1. In diffusion in bulk bcc Mo: PBEsol (remark: the same calculation in r2SCAN missed its lab check) activation energy including any defect formation 3.94 eV